Crystal	Symmetry	System	Theory	Remark	Result
BaCu2Se2(100)/tetragonal BaTiO3(110) stack	-	-	r²SCAN+rVV10 with HSE06 band edges	-	valence offset (film less substrate) 3.09 eV; conduction offset (film less substrate) 1.50 eV
1L WS2/Ni(111) interface	-	-	r²SCAN+rVV10 with HSE06 band edges	this method failed a lab check: a barrier's change between two contacts, against spectra	electron barrier 0.819 eV; hole barrier 1.25 eV
ScF3(110)/BaSnO3(100) stack, lattice match 3	-	-	r²SCAN+rVV10 with HSE06 band edges	-	valence offset (film less substrate) -3.17 eV; conduction offset (film less substrate) 3.04 eV
Mg on top of BeTe(001)	-	-	r²SCAN with HSE06 band edges	this method failed a lab check: a barrier's change between two contacts on one III–V crystal; this method failed a lab check: a barrier's change between two nitrides or other such compounds on Si or Ge	electron barrier 1.91 eV; hole barrier 0.503 eV
Fe2B(001)/BeSe(100) junction	-	-	r²SCAN+rVV10	this method failed a lab check: work of separation	work of separation 1.87 J/m²
Ba2CaWO6(112)/CuInSe2(110) junction	-	-	r²SCAN+rVV10	-	work of separation 0.788 J/m²; shortest distance across 1.93 Å; interface dipole -1.17 eV
Pb(100)/Ca3BN3(110) junction	-	-	r²SCAN+rVV10	this method failed a lab check: work of separation	work of separation 0.772 J/m²
AlGaN2(010) [wurtzite (10-10)]/Ba2TiSi2O8(110) junction	-	-	r²SCAN+rVV10	-	work of separation 1.48 J/m²; shortest distance across 1.87 Å; interface dipole 0.135 eV
R-3m BaGeF6(11-20) on I4/mcm CsN3(110)	-	-	r²SCAN+rVV10 with HSE06 band edges	-	valence offset (film less substrate) -6.59 eV; conduction offset (film less substrate) -3.44 eV
Ga2AsP(001) [zincblende (100)]/La2Sn2O7(100) junction	-	-	r²SCAN+rVV10	-	shortest distance across 1.89 Å
TiNb2C2	R-3m, no. 166	(01-15)-oriented surface	DFT-r2SCAN	-	work function 4.27 eV
DyNiSb(110)/GeSe(001) junction	-	-	r²SCAN+rVV10	-	work of separation 1.33 J/m²; shortest distance across 2.30 Å; interface dipole -1.11 eV
Na(110)/CuAlSe2(101) junction	-	-	r²SCAN+rVV10	this method failed a lab check: work of separation	work of separation 0.835 J/m²
Au(100)/ZnSb(010) junction, lattice match 2	-	-	r²SCAN+rVV10	this method failed a lab check: work of separation	work of separation 1.58 J/m²
Bi(01-12)/Ca2PI(10-14) junction	-	-	r²SCAN+rVV10	-	shortest distance across 2.80 Å; interface dipole 0.727 eV
ZnSe(110)/CuInSe2(110) junction	-	-	r²SCAN+rVV10	-	work of separation 1.05 J/m²; shortest distance across 2.40 Å; interface dipole -0.0260 eV
SrO(100)/LaN(100) stack	-	-	r²SCAN+rVV10 with HSE06 band edges	-	valence offset (film less substrate) -2.49 eV; conduction offset (film less substrate) 1.64 eV
Fm-3m MgO(100) on F-43m AlSb(110)	-	-	r²SCAN+rVV10 with HSE06 band edges	-	valence offset (film less substrate) -3.38 eV; conduction offset (film less substrate) 1.76 eV
PdCoO2(0001)/Ba3Nb2O8(0001) junction	-	-	r²SCAN+rVV10	-	shortest distance across 2.14 Å; interface dipole 3.41 eV
RbMnF3(100)/BaSnO3(100) junction	-	-	r²SCAN+rVV10	-	work of separation 1.79 J/m²; shortest distance across 2.01 Å; interface dipole 1.50 eV
Ti2AlC(0001)/ZnSe(110) junction, lattice match 2	-	-	r²SCAN+rVV10	this method failed a lab check: work of separation	work of separation 2.70 J/m²
PtAs2(110)/Mg2Sn(110) stack	-	-	r²SCAN+rVV10 with HSE06 band edges	-	conduction offset (film less substrate) 0.158 eV
Pd2Ge on top of Si(100)	-	-	r²SCAN with HSE06 band edges	-	electron barrier 0.549 eV; hole barrier 0.570 eV
R-3m GeSb2Te4(0001) on R-3c Al2O3(0001)	-	-	r²SCAN+rVV10	-	work of separation 0.426 J/m²; shortest distance across 2.98 Å; interface dipole -0.716 eV
Y0.5Bi0.5ScO3/AgTa0.25Nb0.75O3 interface, coherently strained to (001)-oriented SrTiO3	-	-	a dielectric-dependent hybrid + SOC	-	hole barrier from the first layer into the second 0.213 eV; calculated first layer's gap 4.16 eV; calculated second layer's gap 2.38 eV
Sn(101)/Ag(100) junction, lattice match 4	-	-	r²SCAN+rVV10	-	work of separation 1.49 J/m²; shortest distance across 2.69 Å; contact potential 0.136 eV
BiSc4Te3	P-3m1, no. 164	-	r²SCAN+rVV10	-	bulk modulus 69 GPa
CaSc2O4(101)/AlGaN2(010) [wurtzite (10-10)] stack	-	-	r²SCAN+rVV10 with HSE06 band edges	-	valence offset (film less substrate) -1.72 eV; conduction offset (film less substrate) -0.909 eV
Al2O3(100) (β-gallia type)–Ir(111) interface	-	-	r²SCAN+rVV10	-	spacing 2.55 Å
ZnO(11-20)/SnO(001) stack	-	-	r²SCAN+rVV10 with HSE06 band edges	-	valence offset (film less substrate) -1.64 eV; conduction offset (film less substrate) 0.639 eV
P63/mmc LiO(10-10) on Fm-3m MgO(100)	-	-	r²SCAN+rVV10	-	work of separation 0.834 J/m²; shortest distance across 1.81 Å; interface dipole -1.36 eV
ScNi2(110)/Ca(110) junction	-	-	r²SCAN+rVV10	-	work of separation 2.31 J/m²; shortest distance across 2.73 Å; contact potential 1.32 eV